clean RuO2(110) surface, ordered monolayer of the alcohol C8H18O (R-OH → RO* + H*, R = octyl, H* on a surface anion), 3.4 molecules per nm², 2 per cell by optB88-vdW on rev-vdW-DF2 geometries (remark: not checked against measurements; r2SCAN+rVV10's magnetism here may be an artefact; noisy by about 0.05 eV) -> work function Φ of the uncoated substrate 5.76 eV
adsorbate-free Al(111) surface, ordered monolayer of the phosphonic acid C10H6F17O3P (R-PO(OH)2 → RPO3* + H2, R = 1H,1H,2H,2H-perfluorodecyl), 3.63 molecules per nm², 1 per cell by r²SCAN+rVV10 on rev-vdW-DF2 geometries (remark: not checked against measurements) -> work function Φ of the uncoated substrate 4.17 eV